Task: estimate the DFT-PBEsol result for a (101) surface slab of Hf₃Si₂ (~8 Å thick).
Answer: electron work function 3.83 eV

Task: estimate the r²SCAN+D3(BJ) result for a Ga₂Pd₆Sc(100) slab in C2/m (thickness t = 7.6 Å).
Answer: electron work function 4.76 eV